Computed values

When MgTe2Zn (I-42d) is calculated with an optimally tuned hybrid (PBE-based), the tuned share of exact exchange at short range is 39.8 % and the spread of the Wannier function that it's tuned on is 3.06 Å². We ran optB86b-vdW on cinnabar-type HgSe (P3121) and found that its density is 8.79 g/cm³ and its energy above competing phases is -119 meV/atom. As measured, HgSe (F-43m) has a density of 8.25 g/cm³ (300 K). When CaNi3Pt2 (P6/mmm) is calculated with DFT (r2SCAN), the net magnetic moment is 0.40 μB/atom. We ran DFT (r2SCAN) on Cs2CaNiF6 (Fm-3m) and found that its formation energy is -3.16 eV/atom. We ran hybrid DFT (HSE06) on AsClTe (P-3m1) and found that its calculated least direct gap is 1.98 eV. We ran a learned potential, which relaxed it where DFT didn't on Ag2C4HgN4 (P-1) and found that its volume, as a learned potential alone relaxes it is 18.85 Å³ per atom, its formation energy, as a learned potential alone relaxes it is 0.598 eV per atom and its energy above rivals, as a learned potential alone relaxes it is 627 meV per atom. When PrMg2Au4 (I4/mmm) is calculated with r2SCAN+rVV10, the formation energy is -0.72 eV/atom. When Cl3CoTl (Pnma) is calculated with r2SCAN+U, the net magnetic moment is 0.00 μB/atom.